With r2SCAN+rVV10, we obtain for F substituting for N (next to 6 Hf) in Hf3ZrN2 in P-3m1 (1 in 12) a substitutional energy of 0.6 eV.
Calculations on Fe_{Hf} in Hf2Si in I4/mcm (1 in 16) with r2SCAN+rVV10 yield a substitutional energy of 2.3 eV.